crystal, case, theory, remark, result
low quartz (SiO₂), "substitutional Os impurity at the Si site (Os_Si), net spin moment: 0 μB for charge 0, 1 μB for charge -1, metastable defect configuration for charge -1", r2SCAN meta-GGA, the spin is unsure; a lower electronic state was found; such energies were too low in their lab check, "vertical emission energy for radiative electron capture at charge state 0 0.68 eV; vertical excitation energy from the defect level to the CBM, initial charge state -1 4.17 eV; Eem^vert (h⁺ capture, initial q = -1) 2.43 eV; vertical absorption energy for exciting a valence band electron to the defect at charge 0 5.92 eV"
gaseous SiFClI2, name: chlorofluorodiiodosilane, ωB97M-V without VV10//ωB97X-D3(BJ), not checked against measurements, orientationally averaged static electronic polarizability 15.7 Å³
Rh(CH₂CHCH₂)₃* + H* → Rh(CH₂CHCH₂)₂* + CH₃CHCH₂* on Rh(111) (12.7 H/nm² precoverage), slab cell with a surface area of 1.57 nm², optB88-vdW//rev-vdW-DF2, "the same calculation in rev-vdW-DF2 missed its lab check on clean surfaces' barriers; the path may rise further; only an estimate, as no saddle converged", reaction barrier referenced to the separately adsorbed reactants 0.46 eV
"free-standing Hf₀.₅Zr₀.₅O₂ slab (parent phase: polar orthorhombic Pca21, orientation: (111), cation layers: 5)", "polarization along c, alternating Hf/Zr cation planes, 45 Å² surface cell with 1 O added per face in a peroxo configuration", r²SCAN+rVV10, not checked against measurements, average M–O_2c bond length on the negative polar face 2.00 Å; Bader charge averaged over O atoms bound to 2 cations on the face with negative polarization charge -1.27 e; average M–O_3c bond length on the negative polar face 2.14 Å; Bader charge averaged over O atoms bound to 3 cations on the face with negative polarization charge -1.32 e; average M–O_4c bond length on the negative polar face 2.21 Å; Bader charge averaged over O atoms bound to 4 cations on the face with negative polarization charge -1.33 e